Computed values

crystal & case & functional & result \\
\hline
palladium cluster containing 4 atoms, supported on iridium(111) & minimum-energy surface-parallel geometry & r2SCAN+rVV10 & minimum Pd–Pd distance within the cluster 2.77 Å; shortest interatomic distance to Ir in the surface 2.62 Å; net Bader charge of the cluster -0.01 e; net spin magnetization of the cluster by Hirshfeld partitioning 0.0 Bohr magnetons; E$_{adh}$, frozen free-cluster reference (positive = bound) 11.22 eV \\
Pd_4/β-Si$_3$N$_4$(10-10), NH$_2$ density 4.5 nm⁻², NH density 4.5 nm⁻² & lowest-energy non-flat-lying structure & r2SCAN+rVV10 & minimum Pd–Pd distance within the cluster 2.52 Å; shortest interatomic distance to H in the surface 2.17 Å; net Bader charge of the cluster -0.15 e; net spin magnetization of the cluster by Hirshfeld partitioning 1.9 Bohr magnetons; E$_{adh}$, frozen free-cluster reference (positive = bound) 3.34 eV \\